gaseous VH4⁺, triplet, rearranged, cation of: vanadium tetrahydride / ωB97X-D3(BJ) / shortest V–H interatomic distance: 1.790 Å